Simulation summary

At the HSE level, a gold substitutional on platinum (site 2 of 4) in Hf2Pt9Zn [P4/mmm] (1 out of 18) shows a density of states within about 0.4 eV of the Fermi level of 0.343 states/eV per atom.
According to r²SCAN, Y2RuFeSi2 [P-4m2] has a lattice constant a of 4.128 Å and a lattice constant c of 6.484 Å.